Computed values

When an O atom (neighbours Zn at 2.06 Å (which has 4 O), In at 2.14 Å (6 O), In at 2.15 Å (6 O), In at 2.20 Å (5 O)) in amorphous In-Ga-Zn oxide (In:Ga:Zn = 4:2:3) (defect-free, quenched sample 1, 1 eV broadening, energy scale calibrated to ZnO's measured peak) is calculated with r2SCAN with a full core hole (remark: such values missed their lab check; a learned potential made the glass), the X-ray absorption onset E_onset at the O K edge (0.25 Mb criterion) is 531.67 eV, the O K-edge XAS centroid (528–548 eV) is 538.49 eV, the photon energy of the 1st of 4 absorption maxima at the oxygen K edge is 533.3 eV, the O K-edge absorption peak energy (2nd of 4 peaks) is 536.1 eV, the E_peak (O K-edge absorption, peak 3 of 4) is 538.3 eV and the O K-edge XAS peak position (4th of 4 peaks) is 544.4 eV.
We ran DFT (r2SCAN) on a silicon self-interstitial in 4H-SiC (μ_tot(q = -1) = 1 μB, μ_tot(q = -2) = 0 μB) (remark: one charge is never the lowest (negative U); this method missed its lab check) and found that its (−/2−) level relative to the valence band maximum is 2.48 eV and its (−/2−) level's depth below the conduction band minimum is 0.13 eV.
We ran hybrid DFT (HSE06) on a vacancy on Zr's site in monoclinic ZrO2 (space group P2_1/c, No. 14) (charge state -4) (remark: a lower structure may have been missed; this charge state may not be the stable one) and found that its d(vac–O) for the 2 O atoms closest to the vacancy is 2.18 angstrom, its distance from the vacancy to the 3rd nearest O atom is 2.35 angstrom, its distance of the 4th through 6th closest oxygen atoms from the vacancy center is 2.43 angstrom and its distance from the vacancy site to the 7th closest O atom is 2.46 angstrom.
When a surface O atom (bonded to H and Si, and to Hf of the adsorbate; level with the adsorbate-free surface's top heavy atom) beside the adsorbed product of the step O-HfCl3* + MeOH → O-HfCl2(OMe)* + HCl (earlier: HfCl4 binds at O-H and loses Cl as HCl) on α-cristobalite SiO2(101) with 4.9 single silanols per nm² (coverage 0.61 per nm²) is calculated with r2SCAN on r2SCAN+rVV10 geometries (remark: the product may have lower forms), the net Bader charge of the oxygen atom in the ground state is -1.46 e and the O Bader charge (core-hole state, incl. hole charge) is -0.90 e.
When a surface Zn atom (bonded to H and 3 O; 1.7 Å below the adsorbate-free surface's top heavy atom) beside intact adsorbed SiHMe3 on bare amorphous InGaZnO4 substrate (coverage 0.86 × 10¹⁴ cm⁻²) is calculated with r2SCAN on r2SCAN+rVV10 geometries (remark: one small patch, and a learned potential made the glass; at best metastable, as a reacted form is lower), the net Bader charge of the zinc atom in the ground state is 1.24 e and the Zn Bader charge (core-hole state, incl. hole charge) is 1.81 e.
We ran RPBE//r2SCAN+rVV10 on the reaction Al(CH3)* + F* + Al(CH3)3(g) → Al(CH3)2* + AlF(CH3)2(g) at a top Al atom (originally bonded to 3 O and 3 F) on fluorinated α-Al2O3(0001), with 15.3 F per nm² (1.37 nm² cell) (remark: not checked against measurements) and found that its ΔE of ligand uptake is 1.29 eV.
We ran ωB97M-V//ωB97X-D3(BJ) on the gas-phase dissociative electron attachment e⁻ + HfCl3(dmp) → HfCl2(dmp) + Cl⁻ (dmp: 3-dimethylaminopropyl) (remark: not checked against measurements) and found that its thermodynamic threshold (T = 0 K) is 1.80 eV.
We ran LAK on r2SCAN geometries on an O atom (bonded to 2 In and 1 Ga; to 2 In and 2 Ga without the defect; 2.31 Å from the defect) at an O vacancy holding two H (charge +2; as one H on metal and a hydroxyl; the missing O was bonded to 1 In and 2 Ga; nearest metals Ga at 1.8 Å, In at 2.1 Å, Ga at 2.2 Å, In at 3.3 Å and Ga at 3.6 Å) in a-In-Ga-O (cation ratio In:Ga = 1:2) (remark: such values missed their lab check; a learned potential made the glass; the structure isn't a minimum in HSE06) and found that its ¹⁷O C_Q is 4.82 MHz.
When the gas-phase reaction AlMeCl2(thf) → AlMeCl2 + THF (thf: tetrahydrofuran) is calculated with PBE0-D3(BJ), the Al-O bond distance to the departing ligand in the reactant complex is 1.919 angstrom, the total bond order to the leaving ligand (Wiberg-Mayer analysis) is 0.37, the k_rel (relaxed force constant) of the bond undergoing dissociation is 134 N/m, the Bader charge of the leaving ligand in the reactant is 0.01 e and the De to unrelaxed fragments is 170 kJ/mol.
When SiF2 adsorbed on Ni-terminated δ-Ni2Si(100) (axes b < a < c) is calculated with optB88-vdW//rev-vdW-DF2 (remark: the same calculation in rev-vdW-DF2 missed its lab check on binding energies), the adsorption free energy in the harmonic approximation at 200 °C and 10 Pa is -0.90 eV, the adsorption free energy in the harmonic approximation at 300 °C and 10 Pa is -0.65 eV and the adsorption free energy in the harmonic approximation at 400 °C and 10 Pa is -0.41 eV.
When a two-atom system of uncharged O and Se in free space (lowest-lying state found, central collision (b = 0), energy in the centre-of-mass frame) is calculated with scalar-relativistic r2SCAN (remark: not checked against measurements), the minimum internuclear distance at a collision energy of 1 eV is 1.283 angstrom, the minimum internuclear distance at a collision energy of 3 eV is 1.244 angstrom, the minimum internuclear distance at a collision energy of 10 eV is 1.154 angstrom, the minimum internuclear distance at a collision energy of 30 eV is 1.019 angstrom, the minimum internuclear distance at a collision energy of 100 eV is 0.824 angstrom and the minimum internuclear distance at a collision energy of 300 eV is 0.613 angstrom.
When an O atom (bonded to 4 In at 2.07 to 2.33 Å) (the lower in coupling of 2 such) in amorphous In-Ga-Zn oxide (In:Ga:Zn = 10:1:1) (defect-free, quenched sample 3) is calculated with DFT (r2SCAN) (remark: such values missed their lab check; a learned potential made the glass), the ¹⁷O C_Q is -3.11 MHz and the EFG tensor asymmetry is 0.30.
When NbCl5 on Ir(111) with one fcc-hollow O per four surface Ir atoms in a (2×2) arrangement (coverage 0.98 per nm², reacted: split into NbCl4 (on Ir and O) and Cl (on Ir), 1 Nb-Cl bond opened) is calculated with vdW-DF2 (remark: not checked against measurements; other products may be lower), the ΔE_ads, reactive, from the gas phase (exothermic < 0) is -1.77 eV.
When the gas-phase dissociative ionization e⁻ + GeMe2(SiH3) → GeMe2 + SiH3⁺ + 2 e⁻ is calculated with CCSD(T)//ωB97X-D3(BJ) (remark: not checked against measurements; a structure keeps a stray imaginary mode), the thermodynamic threshold (T = 0 K) is 10.00 eV.
We ran ωB97M-V/SMD//B3LYP-D4 with 12 explicit outer waters plus a DLPNO-CCSD(T) correction found without them on the reaction [GaF3(H2O)3](aq) ⇌ [GaF3(OH)(H2O)2]⁻(aq) + H⁺(aq) (remark: the same calculation in ωB97M-V/SMD missed its lab check; the method's mean absolute error on like measurements is 1.9 log units) and found that its −log Ka at 25 °C is 9.5.
We ran DFT (r2SCAN) on a potassium substitutional on hafnium in tetragonal HfO2 (space group P4_2/nmc, No. 137) (remark: this charge state isn't settled) and found that its d_min(K–O), q = -1 is 2.29 angstrom, its K displacement from the ideal lattice site, charge state -1 is 0.30 angstrom, its d_min(K–O), q = -2 is 2.44 angstrom, its K displacement from the ideal lattice site, charge state -2 is 0.06 angstrom, its d_min(K–O), q = -3 is 2.45 angstrom and its K displacement from the ideal lattice site, charge state -3 is 0.00 angstrom.
When cubic Rh (space group Fm-3m, No. 225) (one-dimensional strain normal to (111), laterally clamped) is calculated with DFT (r2SCAN) (remark: run without spin, though a magnetic state lies lower at the highest stress; past the first instability in r2SCAN), the true tensile stress σ at ε = 12% is 37.0 GPa, the true tensile stress σ at ε = 15% is 39.8 GPa, the true tensile stress σ at ε = 18% is 41.1 GPa, the true tensile stress σ at ε = 21% is 41.3 GPa, the true tensile stress σ at ε = 24% is 40.8 GPa and the true tensile stress σ at ε = 27% is 39.6 GPa.
We ran ωB97M-V//ωB97X-D3(BJ) on the gas-phase reaction HfCpCl3 + SiH(NH2)3 → HfHCpCl2 + SiCl(NH2)3 (second reactant: a molecular model of a hydride on nitride; surface modeled: silicon nitride) (remark: not checked against measurements) and found that its heat of reaction ΔH at 298 K is 70.7 kJ/mol, its ΔrG(100 °C, 1 bar) is 72.1 kJ/mol, its ΔrG(200 °C, 1 bar) is 72.3 kJ/mol, its ΔrG(300 °C, 1 bar) is 72.4 kJ/mol and its ΔrG(400 °C, 1 bar) is 72.5 kJ/mol.
When H transfer from adsorbed CH3NH2 to the Si/Ti-terminated C54-TiSi2(131) surface (unit cell with a < b < c) to give CH2NH2* and H* is calculated with harmonic transition-state theory on rev-vdW-DF2 (remark: this method missed its lab check on barriers), the log10 of the rate constant of the forward reaction in s⁻¹ at 200 °C is 3.1, the log10 of the rate constant of the forward reaction in s⁻¹ at 300 °C is 4.6, the log10 of the rate constant of the forward reaction in s⁻¹ at 400 °C is 5.6, the 300 °C reverse rate constant per site at unit coverages, log10(k/s⁻¹) is 8.0 and the log10 of the reactive sticking probability at 300 °C is 0.0.
We ran r2SCAN ΔSCF on an O atom (of a hydroxyl; neighbours Ga at 1.92 Å (which has 5 O), In at 2.14 Å (6 O), In at 2.25 Å (6 O); H at 1.021 Å; 1.02 Å from the defect) at interstitial H (charge +1; as a hydroxyl; nearest metals Ga at 2.4 Å, In at 2.5 Å, Ga at 2.5 Å, In at 2.5 Å and In at 2.6 Å) in amorphous In-Ga oxide (In:Ga = 3:1) (remark: a learned potential made the glass; the structure isn't a minimum in HSE06; without the cell's charged background, about 0.2 eV higher per unit of positive charge) and found that its ΔBE(O 1s) relative to the O mean in the defect-free film is 1.33 eV.
We ran DD-RSH-CAM on a molybdenum substitutional on magnesium in rutile MgF2 and found that its zero-phonon line energy E_ZPL for capture of an electron by the defect with charge +2 is 8.80 eV, its lattice relaxation energy for electron capture by the +2 charge state is 1.90 eV, its mean phonon energy ħω for electron capture at q = +2 is 76 meV, its lower bound on the electron–phonon coupling strength (Huang–Rhys S) for electron capture at defect charge +2 is 25.1, its classical barrier for electron capture by multiphonon emission at a center of charge +2 is 6.26 eV and its luminescence peak if a centre of charge +2 captures an electron radiatively is 6.90 eV.
We ran binary-encounter-Bethe (BEB) theory on Hartree-Fock orbitals with an ωB97M-V threshold on gaseous RuCp(dmpd) (name: (cyclopentadienyl)(2,4-dimethylpentadienyl)ruthenium) (remark: not checked against measurements; Hartree-Fock's electronic state may differ from DFT's) and found that its total electron ionization cross section at 50 eV is 31.6 Å², its total electron ionization cross section at 70 eV is 33.4 Å², its total electron ionization cross section at 100 eV is 32.5 Å², its total electron ionization cross section at 200 eV is 25.8 Å², its total electron ionization cross section at 500 eV is 15.2 Å² and its total electron ionization cross section at 1000 eV is 9.22 Å².
We ran ωB97M-V//ωB97X-D3(BJ) on O⁻ production by DEA to gas-phase Ga(O)H with GaH as the neutral fragment (remark: not checked against measurements) and found that its thermodynamic threshold (T = 0 K) is 2.69 eV.
When amorphous gallium zinc oxide (5:1 Ga:Zn) with one O replaced by N (O site, d(Ga–O) = 1.84, 1.92, 1.96 Å in the defect-free cell, EF = E_CBM, chemical potentials from ½N2 and ½O2) is calculated with HISS (remark: a learned potential made the glass; not checked against measurements, and a related check on crystals missed; one site in one model), the formation energy in charge state +1 is 7.26 eV and the formation energy in charge state -1 is 3.17 eV.
When anion fragmentation (CF3SF5⁻ → SF5 + CF3⁻, gas phase) (parent molecule: trifluoromethylsulfur pentafluoride) is calculated with ωB97M-V//ωB97X-D3(BJ) (remark: not checked against measurements), the ΔE_diss(0 K) is 2.44 eV.
We ran HSE06 on r2SCAN geometries on Ga on Al's site at the threading mixed (a+c) dislocation in hexagonal AlN (space group P6_3mc, No. 186) (b = (1/3)⟨11-23⟩, u = [0001], gliding on (1-100), lowest-energy core of those found, linear defect density 1/(10.0 Å)) (remark: the same calculation in r2SCAN missed its lab check in Si; may not be converged with the cell's size) and found that its dislocation binding energy for a Fermi level 1.35 eV above the valence band maximum, positive if attractive is 0.29 eV and its dislocation binding energy for a Fermi level 4.15 eV above the valence band maximum, positive if attractive is 1.73 eV.
We ran rev-vdW-DF2 on Si-terminated Mo3Si(110) with one Mo atom 0.6 Å below the surface replaced by O (O moves off-site on relaxation) (remark: this method missed its lab check on pure metals; metastable, as the impurity lies lower away from the site) and found that its energy to replace one molybdenum atom with oxygen, using gaseous H2O minus H2 as the source and solid molybdenum as the sink is 1.79 eV and its energy of the impurity at this site relative to the same kind of site 4.1 Å deep (negative means more stable here) is -0.92 eV.
We ran a mean-field microkinetic model on r2SCAN+rVV10//rev-vdW-DF2 (worse than guessing on published processes) on the Ru(EtCp)(DMPD)–purge–N2O–purge sequence for thermal ALD of Ru on a Ru(0001) substrate (doses: 10 Pa for 2 s then 100 Pa for 10 s, with 5 s purges, dmpd: 2,4-dimethylpentadienyl) (remark: this model missed its lab check; the model has no sink for the precursor's carbon, so any that stays limits growth) and found that its T_min of the ALD window (scan range 50–400 °C) is 375 °C.
When Gd-doped polar orthorhombic ZrO2 (Pca2₁) with Gd on 6.25% of cation sites and charge-compensating vacancies on 1.56% of O sites (unstressed, disorder represented by a single Zr30Gd2O63 quasirandom cell) is calculated with DFT (LDA), the one third of the trace of the static dielectric tensor at fixed strain is 27.6, the εaa(0) at fixed strain, a being the long axis is 21.3, the static dielectric constant along b at fixed strain is 27.0 and the low-frequency dielectric constant along [001], the polar axis, at constant strain is 34.6.
We ran HSE06 on r2SCAN+rVV10 geometries on polar orthorhombic (Pca21) HfO2 with Al on 12.5% of the cation sites, Ce on 6.25% of the cation sites and compensating vacancies on 3.12% of the O sites (stress-free, one quasi-random Hf26Al4Ce2O62 cell) (remark: not checked against measurements) and found that its calculated band gap Eg (counting any defect levels) is 3.34 eV.
When the reaction N-H* + Ge2H6 → N-GeH2(GeH3)* + H2 on amorphous Si2N2O with 1.7 NH2, 3.4 OH and 3.4 NH per nm² (1.18 nm² cell) is calculated with ωB97M-V//r2SCAN+rVV10 with a CCSD(T) cluster correction (remark: r2SCAN+rVV10 missed its lab check on barriers; its edge-sharing tetrahedra may be unusually reactive; one patch of a glass that a learned potential made; the slab has a lower form), the transition-state energy relative to the separated reactants is 1.52 eV.
We ran r2SCAN+rVV10 on a 4-atom Cu cluster on monolayer 1T-SnS2 (unreacted with the surface) (remark: this method missed its lab check; rests on an intact structure that is metastable against reacting with the surface; the flat form isn't level) and found that its energy of the heaped or upright form less the flat-lying form is 0.16 eV.